With r2SCAN, we obtain for Pt7Si2Bi (space group I4/mmm, tetragonal) a volume of 16.4 Å³ per atom. With r2SCAN, we obtain for Mg4Rh7As6 (space group Im-3m, cubic) a shear modulus of 70 GPa and a Young's modulus of 180 GPa. Calculations on the (001) surface of Bi26MnThAsSe18S2 (space group P1) with PET-MAD, on structures that it relaxed and DFT didn't (remark: on the Bi side of (001), next to Bi) yield an energy of H2O's fragments side by side by a learned potential, which relaxed the structures of 2.24 eV. With r2SCAN, we obtain for ZrGa2Ge (space group Amm2, orthorhombic) a formation energy of -0.48 eV per atom. Calculations on Cu3Pt3Ru4Ir2O24 (space group P2, monoclinic) with r2SCAN yield a shear modulus of 86 GPa and a Young's modulus of 227 GPa. With HSE06, we obtain for CuPS (space group Pbcn, orthorhombic) a calculated band gap of 1.57 eV. With r2SCAN+U+rVV10, we obtain for Li2Ni6O7 (space group R-3m) a bulk modulus of 183 GPa. With r2SCAN, we obtain for Cs3GdSc2O6 (space group C2/m) a bulk modulus of 95 GPa. Calculations on the (130) surface of BaCu6Si2 (space group Cmcm, orthorhombic) with r2SCAN (remark: perhaps lowered by a distortion) yield a surface energy of 1.15 J/m². Calculations on Ca8W7TeO32 (space group P-4, tetragonal) with HSE06 yield a calculated band gap with spin-orbit coupling of 5.10 eV. With r2SCAN, we obtain for In8Al4SbAs11 (space group Pm, monoclinic) an electronic permittivity by r2SCAN of 10.41. Calculations on B2 CoAl with r2SCAN yield a root-mean-square Fermi velocity of 6.75 10⁵ m/s, a plasma frequency along a of 4.28 eV, a plasma frequency along b of 4.28 eV and a plasma frequency along c of 4.28 eV. With r2SCAN, we obtain for Bi2MgCdZnI12 (space group P312, trigonal) a density of 5.17 g/cm³, an energy above competing phases of 34 meV/atom and a cohesive energy of 2.09 eV/atom. With a learned potential, on a structure that the potential relaxed and DFT didn't, we obtain for Sc4HfTiC5 (space group Cm, monoclinic) a volume by a learned potential, on a structure that it relaxed and DFT didn't of 13.60 Å³ per atom, a formation energy by a learned potential, on a structure that it relaxed and DFT didn't of -0.694 eV per atom and an energy above rivals by a learned potential, on a structure that it relaxed and DFT didn't of 83 meV per atom. Calculations on Y2Ac3Al3O12 (space group Ia-3d) with r2SCAN yield a shear modulus of 69 GPa and a Young's modulus of 178 GPa. Calculations on Hf4AuH3 (space group P-4m2, tetragonal) with r2SCAN yield a net magnetic moment of 0.00 μB per atom. With r2SCAN, we obtain for the (1-10) surface of Ni6V2O9 (space group P-1, triclinic) a surface energy of 1.28 J/m². Calculations on Ca2TaN3 (space group Cmc21) with r2SCAN yield a bulk modulus of 95 GPa. Calculations on GdAl23GeSi5O48 (space group P1) with r2SCAN yield a volume of 9.7 Å³ per atom. Calculations on KBa2AlO4 (space group P2_13, cubic) with r2SCAN yield a calculated band gap of 4.22 eV. Calculations on CsCa7W8O31F (space group P1) with r2SCANh yield a density of 6.08 g/cm³ and an energy above competing phases of 51 meV/atom. With py-sc-fermi, on r2SCAN+rVV10's energies with HSE06's band edges, we obtain for PtHfS4 (space group P-3m1, trigonal) (put: donor, on: anion, density: saturated, kelvin: 300, level: hse06-edges) a log10 of the free electrons per cm³ at 300 K of 18.5, a log10 of the dissolved donor atoms per cm³ of 18.5 and a Fermi level at 300 K, below the conduction-band bottom of 0.09 eV. With r2SCANh, we obtain for Cd7InP16 (space group P1, triclinic) a calculated band gap with spin-orbit coupling of 0.50 eV and an energy above competing phases of 47 meV/atom. With r2SCAN, we obtain for Hg3Zn2Be5Te10 (space group C222, orthorhombic) a net magnetic moment of 0.00 μB per atom. With r2SCAN, we obtain for Co8Ir15Zn9 (space group P3m1, trigonal) (remark: the magnetic order is undecided) a net magnetic moment of 0.00 μB per atom. With r2SCAN, we obtain for Ce11BiO24 (space group P2/m) a net magnetic moment of 0.00 μB per atom. Calculations on NaSc5Ir4Ag2 (space group P4/mmm, tetragonal) with r2SCAN yield a net magnetic moment of 0.00 μB per atom. With r2SCAN, we obtain for YPt2B (space group P6_222, hexagonal) a formation energy of -1.10 eV per atom. With r2SCAN+U+rVV10, we obtain for the (100) surface of NaCuO2 (space group C2/m) a surface energy of 0.34 J/m². With r2SCAN, we obtain for LiCo2Al (space group I4/mmm, tetragonal) a density of 5.39 g/cm³, an energy above competing phases of 198 meV/atom, a cohesive energy of 3.73 eV/atom and a states at Fermi level of 0.26 per eV per atom. Calculations on LaGdO3 (space group Pnma, orthorhombic) with r2SCAN yield a formation energy of -3.67 eV per atom. Calculations on Ba8BiV15O40(SeO3)8 (space group Pm, monoclinic) with r2SCAN yield a net magnetic moment of 0.00 μB per atom.